Computed values

With r²SCAN+rVV10, we obtain for BaBi2Al2O7 (space group No. 155) an average electron effective mass of 0.86 m₀.
Calculations on MgCdHgS3 (space group No. 44) with GGA-PBEsol yield an average electron effective mass of 0.13 m₀.
Calculations on InAl6N7 (space group No. 160) with r²SCAN yield an average electron effective mass of 0.45 m₀.
With GGA-PBEsol, we obtain for ordered AlAs0.25Sb0.75 (space group No. 156) (remark: doubtful: the gap is so narrow that the bands may be inverted) an average electron effective mass of 0.10 m₀.
With EV93, we obtain for RbH2I (space group Pmmn) an average electron effective mass of 0.80 m₀.
Calculations on In2AlP2As (space group P3m1) with r²SCAN yield an average electron effective mass of 0.10 m₀.
Calculations on YLuPSbO8 (space group No. 119) with r²SCAN yield an average electron effective mass of 0.62 m₀.
Calculations on KSnH (space group No. 11) with PBEsol+SOC yield an average electron effective mass of 0.12 m₀.
Calculations on Ba4N2HBr (space group No. 166) with r²SCAN yield an average electron effective mass of 0.75 m₀.
With r²SCAN, we obtain for Rb2GaF5 (space group P4/mmm) an average electron effective mass of 0.57 m₀.
Calculations on ordered Ga0.2Al0.8N (space group No. 82) with DFT-LDA (remark: doubtful) yield an average electron effective mass of 0.37 m₀.
Calculations on AgPN2 (space group I-42d) with TM yield an average electron effective mass of 0.46 m₀.
With GGA-PBEsol, we obtain for In4SOTe4 (space group No. 44) an average electron effective mass of 0.18 m₀.
Calculations on GaAl2As3 (space group Pmn21) with GGA-PBEsol (remark: doubtful) yield an average electron effective mass of 0.32 m₀.
Calculations on LaLi2InO4 (space group No. 164) with GGA-PBEsol yield an average electron effective mass of 0.39 m₀.
With r²SCAN, we obtain for ordered Sr0.5Ca0.5MoO4 (space group No. 82) an average electron effective mass of 2.75 m₀.
Calculations on lithium aluminum disulfide (space group No. 164) with GGA-PBEsol yield an average electron effective mass of 0.42 m₀.
With HSE, we obtain for Ga4Al2Sb3P3 (space group No. 156) (remark: doubtful: the gap is so narrow that the bands may be inverted) an average electron effective mass of 0.20 m₀.
With DFT-LDA, we obtain for BiGaO3 (space group No. 8) an average electron effective mass of 0.37 m₀.
Calculations on K5CuSbAs (space group No. 160) with GGA-PBEsol yield an average electron effective mass of 0.20 m₀.
With DFT-LDA, we obtain for Cu4ZrS4 (space group No. 121) an average electron effective mass of 0.59 m₀.
With r²SCAN, we obtain for Sr2CaSbBrCl2 (space group No. 123) an average electron effective mass of 0.42 m₀.
Calculations on SrTaNO2 (space group P4mm) with r²SCAN yield an average electron effective mass of 0.51 m₀.
Calculations on CaCu2GeS4 (space group No. 23) with r²SCAN (remark: doubtful) yield an average electron effective mass of 0.74 m₀.
Calculations on B6AsP3Sb2 (space group No. 1) with r²SCAN+D3(BJ)-ATM yield an average electron effective mass of 0.29 m₀.
Calculations on ordered Al0.75In0.25P0.25As0.25Sb0.5 (space group No. 38) with HISS yield an average electron effective mass of 0.21 m₀.
With GGA-PBEsol, we obtain for Ca2AsH (space group No. 164) an average electron effective mass of 0.67 m₀.
With rMGGAC, we obtain for GaAlSe3 (space group No. 155) (remark: doubtful) an average electron effective mass of 0.13 m₀.
Calculations on CaCdZn3Se5 (space group No. 44) with GGA-PBEsol yield an average electron effective mass of 0.12 m₀.
With r²SCAN+rVV10, we obtain for BaSr3Bi2O (space group No. 71) an average electron effective mass of 0.24 m₀.
Calculations on Hf2ZrS6 (space group No. 8) with AM05 yield an average electron effective mass of 0.57 m₀.
Calculations on magnesium metaphosphate (space group No. 162) with EV93 yield an average electron effective mass of 0.49 m₀.